DFT results

With AFQMC on cohesion (with the RPA's size correction), we obtain for cubic beryllium aluminate (space group Fd-3m) an AFQMC cohesive energy of 6.36 eV/atom and a correlation fraction of the cohesive energy (E_coh^corr/E_coh) of 28 %.
With AFQMC on cohesion (with the RPA's size correction), we obtain for monoclinic MgTeO4 (space group P2/c) an AFQMC cohesive energy of 4.28 eV/atom and a correlation fraction of the cohesive energy (E_coh^corr/E_coh) of 51 %.
With AFQMC on cohesion (with the RPA's size correction), we obtain for monoclinic potassium tetrafluoroargentate(III) (space group C2/m) an AFQMC cohesive energy of 2.93 eV/atom and a correlation fraction of the cohesive energy (E_coh^corr/E_coh) of 49 %.
With AFQMC on cohesion (with the RPA's size correction), we obtain for monoclinic Al2SiO2N2 (space group P2_1/m) an AFQMC cohesive energy of 6.09 eV/atom and a correlation fraction of the cohesive energy (E_coh^corr/E_coh) of 32 %.